Computed values

Task: estimate the DFT-HSE06 result for an iron interstitial defect in beta-silicon nitride (charge 0, spin 1, about S6 symmetry, nucleus: N with 3 Si at 1.73 Å, 4.44 Å from the atom with the most spin, mean of 6 alike).
Answer: ¹⁴N isotropic hyperfine coupling constant -0.54 MHz, axial part b of the ¹⁴N hyperfine interaction (A∥ = a_iso + 2b) 0.06 MHz, CQ(¹⁴N) -2.39 MHz, EFG asymmetry parameter η 0.03 and Voronoi spin population of the atom -0.001 electrons